Calculated properties

1. tetragonal Zr2GaSb3 (No. 115), W_Zr, site fraction 1/8: r2SCAN+D3(BJ)-ATM+SOC substitution energy 2.96 eV
2. CaMoO4 (C2/c), Ge substituting for Mo, 1 in 4: DFT-PBEsol substitution energy 6.12 eV
3. hexagonal Ti4N2AsSb (No. 187), Se_N, site fraction 1/8: DFT-r2SCAN substitution energy 2.89 eV
4. Sc2Ni4GaGe3 (P-4m2), Sn substituting for Ga, 1 in 4: PET-MAD-S 1.6 (machine-learned potential) substitution energy 0.96 eV